DFT results

## γ-tristrontium tungstate, V(O)^{0} center, lattice site 4a (0.34 0.24 0.17), μ_O at the O-rich limit
DFT-r2SCAN results
formation energy: 5.57 eV